DFT results

clean (-111) face of ZrO<sub>2</sub> in the monoclinic phase, I atom (bonded to Hf) of intact adsorbed HfI4, adsorbed at an areal density of 0.75/nm²
functional: PBEsol ΔSCF on r2SCAN+rVV10 geometries
remark: its lab check passed, but had no case like this
I 3d5/2 binding energy (referenced to the vacuum level of the adsorbate-free surface, calibrated to one measured line): 623.99 eV